* tetragonal Ti5Rh4Ga (P4/mmm, no. 123): r²SCAN volume-specific absorption cross-section σ_abs/V of a small sphere in H₂O (400–700 nm) 12 μm²/μm³, volume-specific absorption cross-section σ_abs/V of a small sphere in H₂O (700–1350 nm) 6.3 μm²/μm³
* monoclinic CuV(PO4)2 (P21/m, no. 11): r²SCAN shortest P–O distance 1.50 Å, shortest Cu–O distance 1.87 Å, shortest V–O distance 1.89 Å